First-principles data

When monoclinic Mo6TaNb2 (No. 12) (-1.5% uniaxial strain along [100]) is calculated with r²SCAN, the longest distance from Mo to its first shell of neighbours is 2.795 Å and the mean transverse strain is 0.540 %. When orthorhombic MoReNb4 (No. 65) (at 6 GPa) is calculated with r²SCAN, the longest distance from Mo to its first shell of neighbours is 2.750 Å and the change in volume is -2.547 %. We ran r²SCAN on Ta4Mo3 (C2/m) (-0.5% biaxial strain in the (001) plane) and found that its longest distance from Mo to its first shell of neighbours is 2.823 Å and its strain normal to the (001) plane is 0.487 %. We ran r²SCAN on orthorhombic Pt2Mo (No. 71) and found that its longest distance from Mo to its first shell of neighbours is 2.797 Å. We ran r²SCAN on triclinic Mo2W (No. 2) (at 15 GPa) and found that its longest distance from Mo to its first shell of neighbours is 2.698 Å and its change in volume is -4.586 %. We ran r²SCAN on orthorhombic IrCo3Mo4 (No. 25) (at 6 GPa) and found that its longest distance from Mo to its first shell of neighbours is 2.731 Å and its change in volume is -1.971 %. We ran r²SCAN on orthorhombic Os3Mo (No. 59) and found that its longest distance from Mo to its first shell of neighbours is 2.772 Å. We ran r²SCAN+rVV10 on orthorhombic MgTeMoO6 (No. 18) (+3% biaxial strain in the (001) plane) and found that its longest distance from Mo to its first shell of neighbours is 1.879 Å and its strain normal to the (001) plane is -1.528 %. We ran r²SCAN on orthorhombic MoW3Nb (No. 42) (at 8 GPa) and found that its longest distance from Mo to its first shell of neighbours is 2.735 Å and its change in volume is -2.671 %. We ran r²SCAN on MoCr2Ge (Ama2) (-3% biaxial strain in the (010) plane) and found that its longest distance from Mo to its first shell of neighbours is 2.932 Å and its strain normal to the (010) plane is 2.596 %. We ran r²SCAN on orthorhombic CuIrMoW (No. 25) and found that its longest distance from Mo to its first shell of neighbours is 2.839 Å. We ran r²SCAN on orthorhombic MoN (No. 62) (-1.6% uniaxial strain along [001]) and found that its longest distance from Mo to its first shell of neighbours is 2.212 Å and its mean transverse strain is 0.374 %.